Relaxed structures from a DFT study of N on O's site next to Si on Al's site in LaAlO3 (R-3c)

They can include metastable forms and reference structures, such as a clean host or a free molecule. Learned potentials proposed many of the starting structures, and made any amorphous part.

A periodic cell (Al31La32NO95Si), relaxed in DD-r2SCAN (22.6% exact exchange):
160
Lattice="0 0 -13.0462 0 -12.3347 4.3487 -10.6821 6.1673 4.3487" pbc="T T T"
La -0.008 -3.07 -11.957
O -1.402 -0.642 -11.952
La -2.67 -4.623 -9.783
O -0.13 -4.63 -9.797
O -1.265 -2.195 -9.787
O -2.812 -0.004 -9.776
La -5.356 0.014 -9.745
Al -2.667 -7.709 -8.694
Al -5.34 -3.082 -8.694
Si -7.994 1.527 -8.682
Al -2.668 1.539 -8.693
N -6.789 0.711 -7.656
O -7.926 3.067 -7.693
O -1.402 -8.595 -7.609
O -4.067 -8.357 -7.594
O -2.523 -6.164 -7.618
O -4.07 -3.982 -7.615
O -6.74 -3.731 -7.601
O -1.4 -3.732 -7.611
O -5.18 -1.554 -7.604
La -7.986 -1.508 -7.605
La -2.673 -1.535 -7.605
O -1.382 0.66 -7.618
O -4.029 0.884 -7.577
La -5.357 3.041 -7.603
O -9.416 5.292 -7.603
Al -0.003 -9.247 -6.526
Al -2.669 -4.629 -6.526
Al -5.361 0.011 -6.538
Al -8.022 4.63 -6.526
O -1.283 -10.144 -5.452
O -9.268 -0.641 -5.458
La -7.98 1.529 -5.464
O -9.274 3.724 -5.456
La -0.003 -12.331 -5.433
O -3.979 -9.921 -5.416
O -5.492 -7.725 -5.428
La -2.675 -7.713 -5.431
O -0.144 -7.716 -5.424
O -3.939 -5.53 -5.444
O -6.611 -5.286 -5.435
O -1.265 -5.278 -5.435
O -8.155 -3.09 -5.423
La -5.339 -3.079 -5.437
O -2.809 -3.094 -5.428
La -0.002 -3.083 -5.444
O -6.594 -0.909 -5.419
O -1.267 -0.894 -5.445
O -3.937 -0.665 -5.432
O -5.446 1.525 -5.392
La -2.677 1.534 -5.435
Al -10.674 3.082 -4.355
Al -10.681 -6.165 -4.347
Al -5.344 -6.178 -4.347
Al 0 -6.167 -4.348
Al -8.009 -1.541 -4.348
Al -2.672 -1.542 -4.349
Al -5.337 3.081 -4.346
La -0.001 -9.251 -3.259
O -2.525 -9.242 -3.275
O -4.073 -7.049 -3.26
O -6.754 -6.829 -3.259
O -1.404 -6.807 -3.254
O -10.539 -4.615 -3.272
La -8.01 -4.625 -3.263
O -5.205 -4.627 -3.265
La -2.678 -4.627 -3.265
O -1.4 -2.425 -3.26
O -9.418 -2.176 -3.259
O -4.073 -2.191 -3.25
La -10.678 0.006 -3.264
O -7.869 0.007 -3.27
La -5.336 0 -3.267
O -2.531 0.008 -3.267
O -9.423 2.2 -3.252
O -6.742 2.446 -3.251
O -10.531 4.632 -3.273
La -8.01 4.624 -3.263
O -6.751 -2.435 -3.25
O -4.068 2.212 -3.244
Al -2.677 -7.712 -2.177
Al -5.344 -3.086 -2.171
Al -0.004 -3.087 -2.175
Al -8.012 1.543 -2.18
O -0.136 -10.791 -1.081
O -3.939 -8.607 -1.095
O -6.616 -8.397 -1.121
O -1.27 -8.364 -1.088
O -8.148 -6.178 -1.074
La -5.342 -6.174 -1.092
O -2.813 -6.172 -1.078
La -0.016 -6.17 -1.093
O -6.607 -3.985 -1.09
O -1.259 -3.981 -1.092
O -9.282 -3.74 -1.088
O -3.935 -3.738 -1.087
O -0.126 -1.564 -1.069
La -8.011 -1.541 -1.09
O -5.488 -1.547 -1.073
La -2.675 -1.538 -1.084
O -9.28 0.642 -1.094
O -3.94 0.651 -1.084
O -6.609 0.89 -1.085
O -8.158 3.08 -1.079
La -5.34 3.083 -1.089
Al -8.008 -4.626 0.003
Al -2.671 -4.624 0.002
Al -5.344 0.001 0.01
La 0 -12.331 1.086
O -1.398 -9.889 1.1
O -5.207 -7.697 1.064
La -2.672 -7.711 1.086
O -6.743 -5.511 1.089
O -1.398 -5.511 1.087
O -9.406 -5.268 1.099
O -4.071 -5.268 1.097
O -7.866 -3.075 1.083
La -5.338 -3.078 1.09
O -2.529 -3.077 1.08
O -9.413 -0.884 1.092
O -4.068 -0.89 1.078
O -6.751 -0.638 1.104
O -10.534 1.55 1.089
La -8.014 1.547 1.074
La -2.676 1.541 1.091
O -5.215 1.55 1.097
O -6.735 3.745 1.08
O -9.402 3.968 1.116
Al -2.669 -10.789 2.18
Al -10.677 -6.164 2.174
Al -5.344 -6.163 2.171
Al -0.004 -6.168 2.171
Al -8.012 -1.538 2.17
Al -2.676 -1.538 2.176
O -6.61 -7.065 3.249
O -1.266 -11.455 3.259
O -2.808 -9.256 3.278
O -1.264 -7.063 3.255
O -9.283 -6.825 3.269
O -3.941 -6.824 3.261
La -8.014 -4.619 3.267
O -5.491 -4.623 3.266
O -9.276 -2.415 3.256
O -3.941 -2.44 3.253
O -6.619 -2.172 3.273
O -8.183 0.077 3.268
O -6.709 2.201 3.251
O -9.233 2.385 3.305
Al -8.009 -7.708 4.348
Al -10.677 -3.076 4.351
O -7.869 -6.161 5.426
La -5.342 -6.163 5.435
O -9.42 -3.979 5.435
O -10.538 -1.522 5.425
O -9.403 0.938 5.37
Al -5.348 -9.242 6.518
Al -8.012 -4.62 6.521
La -8.013 -7.703 7.605
O -9.282 -5.522 7.602
La -10.679 -3.084 7.608

A periodic cell (Al31La32NO95Si, charge +4), relaxed in r2SCAN:
160
Lattice="0 0 -13.1111 0 -12.3986 4.3704 -10.7375 6.1993 4.3704" pbc="T T T"
Al -2.68 -1.549 -10.924
O -0.084 -4.632 -9.864
La -0.192 -0.121 -9.938
O -2.755 0.025 -9.875
O -1.251 -7.046 -9.771
La -2.647 -4.657 -9.803
O -3.956 -2.372 -9.79
O -1.302 -2.258 -9.837
La -5.366 0.032 -9.814
O -6.616 2.241 -9.787
Al -5.365 -3.092 -8.726
O -1.461 -8.675 -7.664
La -0.004 -6.2 -7.655
O -4.088 -4.012 -7.668
O -1.39 -3.77 -7.662
O -6.785 0.598 -7.66
O -1.344 0.658 -7.653
O -4.083 0.835 -7.701
La -5.347 3.072 -7.68
O -9.472 5.229 -7.683
La -5.353 -6.205 -7.628
O -2.572 -6.224 -7.592
O -5.242 -1.601 -7.563
La -2.73 -1.57 -7.635
La -8.059 -1.538 -7.628
O -7.907 3.009 -7.61
Al -0.085 -9.29 -6.609
Al -8.081 4.52 -6.645
Al -8.055 -4.65 -6.535
Al -2.686 -4.642 -6.547
Al -0.113 -0.079 -6.464
Al -5.366 -0.002 -6.548
O -3.938 -9.942 -5.477
O -5.485 -7.72 -5.476
La -2.705 -7.73 -5.48
O -0.103 -7.722 -5.53
O -8.142 -3.078 -5.487
La -5.364 -3.099 -5.46
O -2.804 -3.055 -5.518
O -9.309 -0.66 -5.472
O -3.937 -0.601 -5.453
La -8.058 1.502 -5.473
O -5.489 1.623 -5.545
O -1.241 -10.136 -5.402
O -9.321 -5.494 -5.418
O -3.966 -5.483 -5.407
O -6.649 -5.305 -5.449
O -1.275 -5.287 -5.442
La -0.009 -3.152 -5.439
O -1.265 -0.87 -5.369
O -6.62 -0.846 -5.379
O -9.319 3.804 -5.449
Al -2.67 -10.846 -4.378
Al -5.385 -6.192 -4.354
Al -8.059 -1.561 -4.354
Al -2.7 -1.557 -4.359
Al -10.728 3.094 -4.38
La -8.068 -4.638 -3.381
La -0.113 -9.215 -3.27
O -4.113 -7.098 -3.267
O -1.405 -6.941 -3.328
La -2.682 -4.651 -3.284
O -1.446 -2.497 -3.272
O -9.497 -2.276 -3.314
O -4.13 -2.247 -3.348
La -5.355 0.011 -3.284
O -9.457 2.233 -3.275
O -4.095 2.188 -3.311
O -6.782 2.375 -3.333
La -8.058 4.502 -3.263
O -10.575 4.727 -3.298
O -2.603 -9.334 -3.23
O -6.843 -6.861 -3.243
O -10.642 -4.702 -3.222
O -5.303 -4.682 -3.189
O -6.823 -2.481 -3.2
O -2.588 -0.054 -3.211
O -7.981 -0.034 -3.225
La -0.017 -0.003 -3.227
Al -2.685 -7.751 -2.189
Al -5.326 -3.075 -2.192
Al -0.004 -3.102 -2.194
Al -2.686 1.546 -2.2
Al -8.054 1.553 -2.187
O -0.113 -1.501 -1.177
O -8.134 3.141 -1.151
La -2.718 -10.828 -1.085
O -3.972 -8.566 -1.051
O -1.262 -8.418 -1.117
O -6.699 -8.291 -1.055
La -5.256 -6.268 -1.138
O -2.766 -6.173 -1.143
La 0.001 -6.193 -1.086
O -8.501 -5.928 -1.125
O -9.278 -3.682 -1.142
O -3.924 -3.729 -1.114
O -5.454 -1.525 -1.121
La -2.667 -1.538 -1.119
La -8.019 -1.406 -1.118
O -9.329 0.726 -1.051
O -3.96 0.724 -1.054
O -6.656 0.884 -1.097
O -1.245 -3.951 -1.023
O -6.574 -3.972 -0.905
N -9.103 -4.859 -0.322
Al -5.377 -9.288 -0.001
Al -2.69 -4.654 -0.006
Al -10.735 -0.009 -0.003
Al -5.368 0.014 -0.003
Al -0.001 -0.008 -0.01
Si -7.554 -4.415 0.279
O -1.4 -10.06 0.98
O -4.169 -5.344 1.01
O -1.418 -0.733 1.038
O -9.504 3.972 0.986
O -5.283 -7.773 1.15
La -2.67 -7.759 1.103
O -6.923 -5.613 1.131
O -1.448 -5.553 1.115
O -2.626 -3.131 1.141
La -0.021 -3.148 1.06
O -9.446 -0.958 1.062
O -4.072 -0.857 1.102
O -6.776 -0.725 1.052
O -10.625 1.5 1.148
O -5.282 1.53 1.123
La -8.045 1.568 1.106
La -2.723 1.551 1.06
O -6.812 3.75 1.11
O -7.889 -3.175 1.235
La -5.149 -2.981 1.19
Al -5.33 -6.211 2.226
Al -0.006 -6.209 2.188
Al -8.036 -1.502 2.231
Al -5.376 3.103 2.183
O -9.263 -6.772 3.135
O -10.7 -4.607 3.082
O -2.78 -9.255 3.193
O -5.484 -4.594 3.205
O -8.17 0.066 3.209
La -8.055 4.646 3.247
O -1.267 -11.482 3.276
La -5.361 -9.299 3.284
La -0.013 -9.288 3.263
O -6.6 -7.035 3.348
O -3.919 -6.817 3.273
O -9.297 -2.367 3.337
O -6.626 -2.15 3.32
O -9.304 2.494 3.267
La -8.031 -4.632 3.467
Al -8.043 -7.74 4.35
Al -10.721 -3.093 4.35
Al -2.686 -7.743 4.362
Al -8.048 1.54 4.357
O -4.125 -8.437 5.405
O -6.781 -3.812 5.439
O -9.485 0.838 5.404
O -7.977 -6.219 5.492
O -9.47 -4.003 5.464
O -10.669 -1.59 5.506

A periodic cell (Al31La32NO95Si, charge +1, net moment 1 μB), relaxed in r2SCAN:
160
Lattice="0 0 -13.1111 0 -12.3986 4.3704 -10.7375 6.1993 4.3704" pbc="T T T"
Al -0.007 -6.2 -10.919
O -1.265 -7.092 -9.809
La -2.682 -4.651 -9.829
O -0.137 -4.636 -9.846
O -3.949 -2.452 -9.826
O -1.264 -2.194 -9.838
O -2.823 0.005 -9.84
La -0.022 -0.016 -9.835
O -6.627 2.201 -9.824
Al -2.687 -7.748 -8.738
Al -0.004 -3.102 -8.737
Al -2.684 1.547 -8.739
O -1.43 -3.759 -7.664
O -5.241 -1.555 -7.657
O -4.109 0.896 -7.662
La -5.369 3.092 -7.652
O -1.424 -8.664 -7.641
O -2.544 -6.207 -7.637
La -0.005 -6.2 -7.647
O -4.118 -4.012 -7.645
La -2.694 -1.556 -7.647
La -8.063 -1.545 -7.642
O -6.797 0.643 -7.641
O -1.414 0.637 -7.643
O -7.915 3.093 -7.638
O -9.472 5.298 -7.62
Al -0.01 -9.296 -6.554
Al -2.688 -4.654 -6.556
Al -5.374 -0.001 -6.559
Al -0.007 -0.016 -6.555
Al -8.051 4.643 -6.559
O -3.937 -9.937 -5.469
O -0.13 -7.761 -5.466
O -5.519 -7.744 -5.466
La -2.685 -7.747 -5.462
O -6.629 -5.285 -5.468
O -1.259 -5.299 -5.465
O -8.202 -3.094 -5.467
La -5.366 -3.098 -5.47
O -2.827 -3.097 -5.471
La -0.007 -3.107 -5.458
O -9.319 -0.643 -5.455
O -3.948 -0.644 -5.473
La -8.056 1.548 -5.463
La -2.69 1.548 -5.46
O -5.514 1.558 -5.47
O -1.239 -10.199 -5.436
O -9.311 -5.552 -5.44
O -3.945 -5.552 -5.45
O -6.629 -0.902 -5.449
O -1.263 -0.893 -5.44
O -9.308 3.779 -5.435
Al -10.733 -6.198 -4.36
Al -5.369 -6.199 -4.371
Al -8.052 -1.552 -4.367
Al -2.686 -1.552 -4.369
O -2.548 -9.312 -3.262
La -0.024 -9.308 -3.255
O -4.11 -7.111 -3.272
O -1.419 -6.864 -3.29
O -6.8 -6.84 -3.279
O -5.223 -4.653 -3.27
La -2.681 -4.655 -3.281
La -8.046 -4.648 -3.301
O -6.79 -2.466 -3.265
O -1.424 -2.466 -3.271
O -9.464 -2.216 -3.261
O -4.109 -2.196 -3.287
O -7.906 -0.007 -3.269
La -5.364 0.006 -3.285
O -2.547 -0.006 -3.266
La -0.008 -0.006 -3.269
O -9.478 2.187 -3.274
O -4.117 2.204 -3.266
O -6.798 2.453 -3.293
O -10.609 4.631 -3.256
La -8.069 4.63 -3.267
O -10.575 -4.655 -3.238
Al -2.686 -7.753 -2.183
Al -5.366 -3.103 -2.195
Al 0.001 -3.105 -2.182
Al -8.054 1.553 -2.187
Al -2.687 1.55 -2.183
O -0.116 -10.835 -1.132
O -3.951 -8.644 -1.075
O -6.64 -8.376 -1.099
O -1.265 -8.392 -1.092
La -5.349 -6.214 -1.108
O -2.826 -6.193 -1.102
La -0.002 -6.202 -1.084
O -8.188 -6.123 -1.057
O -6.679 -4.073 -1.082
O -1.265 -3.998 -1.077
O -3.964 -3.745 -1.094
O -5.526 -1.567 -1.086
La -8.033 -1.511 -1.113
La -2.678 -1.55 -1.096
O -0.14 -1.543 -1.095
O -3.946 0.641 -1.084
O -9.312 0.65 -1.078
O -6.627 0.907 -1.104
O -8.2 3.109 -1.105
O -9.245 -3.769 -1.022
Al -5.378 -9.292 -0.001
Al -0.005 -9.296 0.008
Si -8.054 -4.672 -0.014
Al -2.689 -4.652 0
Al -10.734 -0.012 0
Al -5.368 0.006 0.001
Al -8.058 4.652 -0.004
O -9.442 -5.342 1.002
N -7.949 -3.181 1.042
O -1.43 -9.963 1.07
La -2.688 -7.753 1.096
O -5.257 -7.725 1.088
O -1.436 -5.561 1.103
O -6.864 -5.491 1.055
O -4.13 -5.297 1.074
La -5.333 -3.081 1.08
O -2.551 -3.105 1.097
La -0.003 -3.104 1.091
O -9.465 -0.941 1.09
O -4.105 -0.904 1.097
O -1.422 -0.65 1.082
O -6.79 -0.626 1.089
O -10.588 1.527 1.111
La -2.691 1.548 1.091
La -8.051 1.557 1.096
O -5.217 1.555 1.093
O -6.79 3.747 1.088
O -9.481 3.997 1.077
Al -5.366 -6.192 2.192
Al -8.057 -1.538 2.195
Al -2.684 -1.549 2.186
O -6.638 -2.215 3.236
O -1.256 -11.481 3.284
La -5.371 -9.294 3.279
O -2.829 -9.293 3.271
La -0.004 -9.294 3.279
O -6.647 -7.082 3.265
O -9.319 -6.834 3.266
O -3.95 -6.842 3.27
O -5.525 -4.651 3.26
La -8.081 -4.647 3.312
O -9.318 -2.42 3.329
O -8.195 0.011 3.27
La -5.371 0.002 3.275
O -9.314 2.463 3.277
La -8.054 4.647 3.275
Al -5.377 -3.107 4.36
Al -8.055 1.55 4.371
O -6.807 -3.748 5.443
O -9.483 0.892 5.45
O -4.11 -8.393 5.453
O -7.915 -6.206 5.471
La -5.372 -6.2 5.465
O -9.489 -4.02 5.474
O -10.613 -1.562 5.493
Al -5.366 -9.295 6.554
Al -8.058 -4.65 6.558

A periodic cell (Al31La32NO95Si), relaxed in r2SCAN:
160
Lattice="0 0 -13.1111 0 -12.3986 4.3704 -10.7375 6.1993 4.3704" pbc="T T T"
La -0.007 -3.086 -12.016
O -1.417 -0.635 -12.014
O -0.145 -4.651 -9.85
La -2.684 -4.647 -9.832
O -1.264 -2.192 -9.835
La -5.384 0.014 -9.794
O -2.841 -0.002 -9.827
Al -2.681 -7.749 -8.737
Al -5.368 -3.098 -8.737
Si -8.034 1.534 -8.724
Al -2.682 1.547 -8.737
O -2.523 -6.198 -7.652
O -4.098 -4.016 -7.654
O -1.415 -3.741 -7.652
O -1.397 0.649 -7.657
N -6.831 0.701 -7.695
O -7.953 3.081 -7.727
O -1.416 -8.654 -7.649
O -4.095 -8.39 -7.634
O -6.782 -3.741 -7.641
O -5.195 -1.563 -7.639
La -8.028 -1.517 -7.643
La -2.687 -1.543 -7.643
O -4.058 0.898 -7.617
La -5.384 3.057 -7.641
O -9.473 5.305 -7.641
Al -0.003 -9.295 -6.558
Al -2.683 -4.653 -6.558
Al -5.39 0.012 -6.571
Al -8.064 4.655 -6.557
La -0.003 -12.395 -5.46
O -1.282 -10.207 -5.478
O -5.534 -7.762 -5.459
La -2.689 -7.754 -5.458
O -0.159 -7.754 -5.454
O -3.952 -5.569 -5.469
O -6.638 -5.298 -5.46
O -1.264 -5.291 -5.461
O -8.212 -3.104 -5.453
La -5.367 -3.095 -5.464
O -2.837 -3.108 -5.459
La -0.002 -3.099 -5.471
O -1.267 -0.908 -5.47
O -3.951 -0.654 -5.458
O -9.31 -0.631 -5.483
La -8.022 1.537 -5.49
La -2.691 1.542 -5.462
O -9.315 3.734 -5.481
O -3.993 -9.957 -5.442
O -6.622 -0.923 -5.446
O -5.488 1.535 -5.422
Al -10.736 -6.196 -4.369
Al -5.371 -6.21 -4.369
Al 0 -6.199 -4.37
Al -2.686 -1.55 -4.371
Al -8.051 -1.549 -4.37
Al -10.73 3.098 -4.377
Al -5.364 3.097 -4.368
O -2.523 -9.293 -3.288
La -0.001 -9.299 -3.275
O -4.103 -7.103 -3.278
O -6.797 -6.855 -3.278
O -1.419 -6.832 -3.272
O -5.218 -4.654 -3.277
La -2.692 -4.65 -3.281
O -10.58 -4.641 -3.285
La -8.052 -4.649 -3.28
O -6.793 -2.461 -3.268
O -1.415 -2.452 -3.277
O -9.474 -2.177 -3.277
O -4.102 -2.193 -3.269
La -10.734 0.006 -3.28
O -7.895 0.005 -3.282
La -5.364 0 -3.284
O -2.531 0.006 -3.28
O -9.479 2.196 -3.27
O -4.096 2.209 -3.261
O -6.785 2.469 -3.269
La -8.052 4.648 -3.279
O -10.572 4.653 -3.285
Al -2.691 -7.752 -2.188
Al -5.371 -3.102 -2.181
Al -0.004 -3.103 -2.186
Al -8.054 1.551 -2.191
O -0.15 -10.845 -1.09
O -3.952 -8.662 -1.098
O -6.643 -8.426 -1.125
O -1.269 -8.393 -1.093
O -8.203 -6.208 -1.082
La -5.37 -6.206 -1.097
O -2.843 -6.201 -1.087
La -0.016 -6.201 -1.098
O -6.634 -4.015 -1.094
O -1.259 -4.011 -1.097
O -9.323 -3.745 -1.092
O -3.949 -3.742 -1.091
O -5.53 -1.553 -1.083
O -0.14 -1.571 -1.077
La -8.053 -1.549 -1.096
La -2.689 -1.546 -1.089
O -9.32 0.636 -1.097
O -3.952 0.645 -1.087
O -6.636 0.91 -1.089
O -8.215 3.099 -1.088
La -5.367 3.099 -1.095
Al -8.049 -4.65 0.003
Al -2.685 -4.648 0.002
Al -5.372 0.001 0.01
La 0 -12.395 1.092
O -1.413 -9.931 1.103
La -2.685 -7.751 1.091
O -5.22 -7.739 1.073
O -6.785 -5.554 1.093
O -1.412 -5.554 1.09
O -9.462 -5.286 1.103
O -4.099 -5.285 1.101
O -7.894 -3.094 1.092
La -5.366 -3.094 1.095
O -2.528 -3.095 1.088
O -9.47 -0.902 1.097
O -4.097 -0.909 1.082
O -6.794 -0.633 1.107
La -2.69 1.549 1.096
O -10.576 1.556 1.097
La -8.055 1.555 1.08
O -5.228 1.556 1.106
O -6.777 3.75 1.083
O -9.458 3.998 1.12
Al -2.683 -10.845 2.19
Al -10.732 -6.196 2.185
Al -5.372 -6.195 2.182
Al -0.004 -6.201 2.182
Al -8.054 -1.547 2.18
Al -2.69 -1.546 2.187
O -1.265 -11.501 3.276
O -2.836 -9.302 3.291
O -6.637 -7.111 3.267
O -1.264 -7.109 3.274
O -9.325 -6.846 3.288
O -3.954 -6.845 3.278
La -8.056 -4.643 3.283
O -5.533 -4.645 3.279
O -3.954 -2.463 3.272
O -9.317 -2.437 3.275
O -6.646 -2.17 3.289
O -8.237 0.079 3.281
O -6.735 2.203 3.269
O -9.274 2.41 3.322
Al -8.051 -7.748 4.37
Al -10.733 -3.091 4.373
O -9.458 0.951 5.396
O -7.896 -6.195 5.457
La -5.37 -6.195 5.462
O -9.476 -4.013 5.461
O -10.58 -1.532 5.455
Al -5.375 -9.29 6.55
Al -8.053 -4.644 6.554
La -8.055 -7.744 7.643
O -9.323 -5.561 7.641
La -10.735 -3.1 7.646
